Simulation summary

Compound	Space group	Method	Theoretical density [g/cm^3]	Energy above the lowest-energy combination of other phases [meV atom⁻¹]	E_coh per atom [eV atom⁻¹]
FeGa4N5	C2	r²SCAN	5.91	34	4.51